DFT results

An H on metal at interstitial H (charge -1) in a-InGaZnO₄ (low density, 5.53 g/cc) was studied in LAK on r²SCAN geometries (remark: such values missed their lab check, which had only other elements; a learned potential made the glass; some sites include a lasting rearrangement of the glass; most sites probably have a lower form), where its mean magnitude of the ²H quadrupolar coupling constant C_Q over 32 sites equals 0.060 MHz, its smallest absolute ²H quadrupole coupling constant C_Q among 32 sites equals 0.030 MHz, its maximum magnitude of the ²H quadrupolar coupling constant C_Q over 32 sites equals 0.090 MHz, its SD (1σ) of abs(C_Q) for ²H over 32 sites equals 0.017 MHz and its magnitude of the ²H quadrupole coupling constant C_Q (e²qQ/h), mean of 4 sites bonded to 1 Ga equals 0.086 MHz.